Task: estimate the r²SCAN result for monoclinic Ba4PI5 (C2/m) (remark: doubtful).
Answer: orientationally averaged effective hole mass (harmonic average) 3.551 m₀

Task: estimate the GAM result for monoclinic HfCl2IBr (Pc) (remark: doubtful).
Answer: orientationally averaged effective hole mass (harmonic average) 2.433 m₀

Task: estimate the HSE result for trigonal Ba2SrAs2 (P-3m1).
Answer: orientationally averaged effective hole mass (harmonic average) 0.382 m₀ and alloy formation enthalpy from the P-3m1 parent compounds Sr3As2 and Ba3As2 31.86 meV/atom

Task: estimate the r²SCAN result for PbGeO4 (P21/c) (remark: doubtful: the gap is so narrow that the bands may be inverted).
Answer: orientationally averaged effective hole mass (harmonic average) 1.928 m₀